First-principles data

WC-type molybdenum mononitride in P-6m2 (+2% uniaxial strain parallel to [1-100]) was studied in PET-MAD-S 1.6 (machine-learned potential), where its lowest zone-center optical phonon frequency (negative if imaginary) equals 304.1 cm-1.
ordered Ba0.5Ca0.5O in P-6m2 was studied in PBE, where its lowest zone-center optical phonon frequency (negative if imaginary) equals 113.5 cm-1.
Within rVV10, RbKAl2H8 in Cmmm is found to have a lowest zone-center optical phonon frequency (negative if imaginary) of -87.24 cm-1.
Na2O in Pn-3m was studied in MACE-MPA-0 (machine-learned potential), where its lowest zone-center optical phonon frequency (negative if imaginary) equals -99.81 cm-1.
KLiTa2O6 in R32 was studied in MACE-MPA-0 (machine-learned potential), where its lowest zone-center optical phonon frequency (negative if imaginary) equals -181.2 cm-1.
Within PET-OMat-S+D3(BJ) (machine-learned potential), cinnabar (mercury sulfide) (-3% equibiaxial strain in (0001)) is found to have a lowest zone-center optical phonon frequency (negative if imaginary) of 36.80 cm-1.
ordered CdTe0.5S0.5 in P-4m2 was studied in PET-OMat-S (machine-learned potential), where its lowest zone-center optical phonon frequency (negative if imaginary) equals 42.63 cm-1.
Within PBEsol+D3(BJ), β-InSe in P63/mmc is found to have a lowest zone-center optical phonon frequency (negative if imaginary) of 21.79 cm-1.
CoSn2 in I4/mcm (+1.5% biaxial strain in the (001) plane) was studied in PBEsol, where its lowest zone-center optical phonon frequency (negative if imaginary) equals 102.3 cm-1.
MnCo2 in P-3m1 (P = 5 GPa) was studied in MEAM (force field), where its lowest zone-center optical phonon frequency (negative if imaginary) equals 111.7 cm-1.
Within SevenNet-0 (machine-learned potential), Ag2NiSn in Pm is found to have a lowest zone-center optical phonon frequency (negative if imaginary) of 42.35 cm-1.
ordered Cs0.5Rb0.5H in P4/mmm was studied in vdW-DF-C09, where its lowest zone-center optical phonon frequency (negative if imaginary) equals 30.09 cm-1.
Within MACE-MPA-0 (machine-learned potential), MnSi (manganese monosilicide) in P213 (lattice fixed to that of RhSi) is found to have a lowest zone-center optical phonon frequency (negative if imaginary) of 167.9 cm-1.
Within PET-OMAD-S (machine-learned potential), NbWAsP3 in Cm is found to have a lowest zone-center optical phonon frequency (negative if imaginary) of 140.1 cm-1.
Within PBEsol, ZrCoBi in F-43m (-1% uniaxial strain parallel to [001]) is found to have a lowest zone-center optical phonon frequency (negative if imaginary) of 177.4 cm-1, a mean high-frequency relative permittivity of 20.02 and a static refractive index n(0) averaged over directions of 4.475.
Within PBE, ordered AlAs0.5Sb0.5 in R3m is found to have a lowest zone-center optical phonon frequency (negative if imaginary) of 59.97 cm-1.
Within PBE, Na3As (sodium arsenide) in P63/mmc is found to have a lowest zone-center optical phonon frequency (negative if imaginary) of 61.77 cm-1.
Within SevenNet-0+D3(BJ) (machine-learned potential), InAlO3 in I4/mcm is found to have a lowest zone-center optical phonon frequency (negative if imaginary) of -256.8 cm-1.
Within EAM (force field), Fe2Co3Pd3 in Pmmm is found to have a lowest zone-center optical phonon frequency (negative if imaginary) of 113.2 cm-1.
spherocobaltite (cobalt carbonate) (-1.5% uniaxial strain parallel to [0001]) was studied in PBE, where its lowest zone-center optical phonon frequency (negative if imaginary) equals 162.5 cm-1.
Al2GeO5 in Pnma was studied in rigid-ion Morse (force field), where its lowest zone-center optical phonon frequency (negative if imaginary) equals 90.64 cm-1.
Within PBEsol, Ba2NBr in R-3m is found to have a lowest zone-center optical phonon frequency (negative if imaginary) of 61.97 cm-1.
Si3Ge2Sn in P3m1 (+2.4% equibiaxial strain in (0001)) was studied in LDA, where its lowest zone-center optical phonon frequency (negative if imaginary) equals 56.79 cm-1.
ZnAuAg2 in Pmm2 was studied in PET-OMat-S (machine-learned potential), where its lowest zone-center optical phonon frequency (negative if imaginary) equals 58.72 cm-1.
Within Stillinger-Weber (force field), ZnHgSeTe in Pmm2 is found to have a lowest zone-center optical phonon frequency (negative if imaginary) of 79.29 cm-1.
Within MACE-MPA-0 (machine-learned potential), HgMnS2 in P3m1 is found to have a lowest zone-center optical phonon frequency (negative if imaginary) of 24.73 cm-1.
Within LDA, K2TaNbO6 in P4/mmm (remark: doubtful) is found to have a lowest zone-center optical phonon frequency (negative if imaginary) of -133.7 cm-1.
Al2TaNbSe8 in C2/m was studied in SevenNet-0 (machine-learned potential), where its lowest zone-center optical phonon frequency (negative if imaginary) equals -91.31 cm-1.
Within SevenNet-l3i5 (machine-learned potential), CdZrCSe in P3m1 (-2% uniaxial strain parallel to [0001]) is found to have a lowest zone-center optical phonon frequency (negative if imaginary) of 69.07 cm-1.
Within rVV10, PtS2 in P-3m1 (+1% biaxial strain in the (0001) plane) is found to have a lowest zone-center optical phonon frequency (negative if imaginary) of 270.0 cm-1.
Cu4NH in P-43m (-1.2% equibiaxial strain in (001)) was studied in PBEsol, where its lowest zone-center optical phonon frequency (negative if imaginary) equals 65.15 cm-1.
Hf2TiN2 in R3m was studied in SevenNet-0 (machine-learned potential), where its lowest zone-center optical phonon frequency (negative if imaginary) equals 68.88 cm-1.